First-principles data

| Compound | Space group | System | Theory | Remark | Result |
|---|---|---|---|---|---|
| β-Ga2O3 | C2/m | N on O's site next to a vacancy of Ga, charge -1, spin 1/2, on the Ga site with 4 O at a mean 1.84 Å and the O site with 3 Ga at a mean 1.87 Å, about C1 symmetry, nucleus: Ga with 6 O at 1.89 to 2.14 Å, 4.28 Å from the atom with the most spin | PBEsol on HSE06 geometries | this charge is never the stable one | ⁶⁹Ga quadrupolar coupling constant C_Q 25.3 MHz; Voronoi spin population of the atom 0.002 electrons |
| H-terminated Ge(001)-(2×1) | - | neutral B atom on Ge's site, slab model with a 1.28 nm² lateral cell | r²SCAN+rVV10 | this method missed its lab check | ΔE_seg (L9 → L1, surface layer), <0 favourable -0.14 eV; E_seg(9→2), negative = favourable 0.13 eV; E_seg, 9th → 3rd layer, between dimer rows (negative if favorable) 0.37 eV; segregation energy from layer 9 to layer 3 (beneath a dimer row), negative if favorable -0.04 eV; segregation energy to the 4th atomic layer from the 9th, between the dimer rows (negative = energetically favored) 0.24 eV; energy of the atom in the fourth layer under a dimer row relative to the ninth layer -0.11 eV |
| the gas-phase ion-pair formation e⁻ + Ni(CO)2(PH3) → Ni(CO)2⁻ + PH3⁺ + e⁻ | - | - | r²SCAN-D4//ωB97X-D3(BJ) | not checked against measurements; the double hybrid and the other functionals disagree | thermodynamic threshold energy at 0 K 10.23 eV |
| Si(100)-(2×1), with one H on each dimer atom | - | band of the symmetric Si-Cl stretch of Cl bonded to Si (mixed with the motion of the slab's own bonds; Si-Si stretch of Si bonded to three Cl and Si; one mode per cell) at the reacting site after the step Si-H* + SiCl4 → Si-SiCl3* + HCl, 1.2 nm² cell | DFT (PBEsol) | the product may have lower forms; less sure, as it couples to atoms that were held | harmonic normal-mode frequency 380 cm⁻¹ |
| amorphous Si3N4 with 4.3 NH2 and 4.3 NH per nm² | - | reaction N-H* + HfCp2Me2 → N-Hf(C5H5)2Me* + CH4 (HfCp2Me2 = bis(cyclopentadienyl)dimethylhafnium) at a full inhibitor layer of acetylacetone (enol) (bound by Hacac + NH2* → C5H7O2* + NH3; 3.4 per nm²), less one molecule per cell,, 1.16 nm² cell, gas at 10 Pa | transition-state theory on ωB97M-V//r²SCAN+rVV10 | not checked against measurements; its edge-sharing tetrahedra may be unusually reactive; one patch of a glass that a learned potential made; the slab has a lower form; with estimated vibrations | k_B T² d ln k/dT for the reaction from the adsorbed state at 250 °C 2.64 eV; log10 of the rate constant from the adsorbed state in s⁻¹ at 250 °C -14.5; log10 of the back-reaction rate constant in s⁻¹ at 250 °C -5.0; log10 of the reaction probability per surface collision at 250 °C -24.3 |
| bare Ru(0001) | - | reaction Hf(NMe2)4 → C8H23HfN4* + H* (by C-H scission; Hf(NMe2)4 = tetrakis(dimethylamido)hafnium) at a full inhibitor layer of methanesulfonic acid (bound by MeSO3H → CH3SO3* + ½ H2; 5.7 per nm²), 1.57 nm² cell, gas at 10 Pa | transition-state theory on rev-vdW-DF2//r²SCAN+rVV10 | not checked against measurements; a product has no bond to the surface, and might desorb; an inhibitor lifts off the surface, over an unknown barrier; includes a rearrangement of the surface; the inhibitors move aside, over an unknown barrier; with estimated vibrations | log10 of the back-reaction rate constant in s⁻¹ at 250 °C -4.4 |
| amorphous In2O3 | - | In atom (bonded to 5 O; to 6 O without the defect; 2.50 Å from the defect) at interstitial H (charge -1; as H on metal; nearest metals In at 1.8 Å, In at 2.3 Å, In at 2.5 Å, In at 2.5 Å and In at 3.2 Å) | DFT (r2SCAN) | not checked against measurements; a learned potential made the glass; usually not the lowest form at this charge; without the cell's charged background, about 0.2 eV higher per unit of positive charge; with the core hole its sign may differ | ΔE_B(In 1s, initial state) with respect to the pristine-film In average -0.06 eV; In 1s BE shift (initial state only, same atom, defective minus pristine) 0.09 eV |
| HNEtMe adsorbed on fluorinated monoclinic HfO2(-111), with 18.3 F per nm² | - | non-dissociative adsorption, θ = 0.76 nm⁻² | r²SCAN+rVV10 | the surface is metastable, as it has a lower form; a bond of the surface opens | net Bader charge of the adsorbate 0.21 e; vacuum level shift upon adsorption -1.71 eV |
| 4H-SiC(0001), with one H on each top Si atom | - | reaction Si-H* + aniline → Si-NHPh* + H2, 0.98 nm² cell | optB88-vdW//r²SCAN+rVV10 | r2SCAN+rVV10 missed its lab check on barriers; on the hexagonally stacked one of this polytype's two terraces | E_TS − E_IS, with the adsorbed state as initial state (IS) 2.15 eV; E_TS − E(separated reactants) 1.57 eV |
| interstitial O2 in an amorphous In–Ga–Zn oxide with atomic ratio In:Ga:Zn = 1:2:1 | - | site next to a void, relaxing at q = 0 to triplet O2 with one O–Zn bond of 2.32 Å and no metal bond on the other O | HISS | a learned potential made the glass; not checked against measurements, and a related check on crystals missed; one site in one model | effective electron–electron correlation energy U 0.66 eV |
| surface reaction CH3NC(CH3)NCH2_ads → CH3CNCH3_ads + CH2N_ads at the Al/Sc-terminated (111) surface of Al3Sc | - | - | optB88-vdW//rev-vdW-DF2 | the same calculation in rev-vdW-DF2 missed its lab check | forward barrier E_a,fwd, referenced to the adsorbed reactant 0.73 eV; transition-state level on the energy profile, with the gas-phase reactant as zero -2.40 eV |
| solid Ta(iPr-famd)(NMe2)3(N3) | - | molecular crystal, P212121, Z = 4 (primitive cell) | rev-vdW-DF2 | - | ρ 1.647 g/cm3; shortest lattice parameter 6.998 Å; middle lattice constant 16.593 Å; greatest of the three unit-cell edge lengths 16.751 Å |
| GaN | - | vacancy-F pair (VGa–FN), charge +2, spin 3/2, about Cs symmetry, nucleus: Ga with 4 N at 1.93 to 1.94 Å, 1.94 Å from the atom with the most spin, mean of 2 alike | hybrid DFT (HSE06) | a state with opposed spins is lower; the ground state is unsure; the isotropic part lacks core polarization | ⁶⁹Ga principal hyperfine coupling constant (smallest in magnitude) -30.6 MHz; gallium-69 hyperfine parameter along the principal axis of second-strongest coupling -33.6 MHz; ⁶⁹Ga principal hyperfine coupling constant (largest in magnitude) -34.6 MHz |
| reaction TiCpCl* → TiCl* + (Cp)* on Al-terminated γ-TiAl(110) | - | - | optB88-vdW//rev-vdW-DF2 | the same calculation in rev-vdW-DF2 missed its lab check; the saddle has no imaginary mode on a rigid slab | forward barrier E_a,fwd, referenced to the adsorbed reactant 1.70 eV |
| lone iridium adatom on suspended monolayer 1H-WS2 with one W and three of its coordinating S atoms missing, cut from the upper surface | - | - | rev-vdW-DF2 on r²SCAN+rVV10 geometries | the same calculation in r2SCAN+rVV10 missed its lab check | E_b at the lowest-energy site, relative to the free atom (positive = bound) 8.49 eV; relative energy of the deepest site (zero: adatom on pristine sheet) -5.41 eV |
| amorphous InGaZnO4 | - | O atom (bonded to 1 Ga and 3 Zn; 2.74 Å from the defect) at an O vacancy holding one H (charge +1; as H on metal; the missing O was bonded to 1 In, 1 Ga and 1 Zn; nearest metals Ga at 1.7 Å, Zn at 2.1 Å, In at 2.3 Å, Zn at 2.8 Å and Zn at 3.0 Å) | DFT (r2SCAN) | such values missed their lab check; a learned potential made the glass | NQCC C_Q for ¹⁷O -2.70 MHz; quadrupolar asymmetry parameter η_Q 0.77 |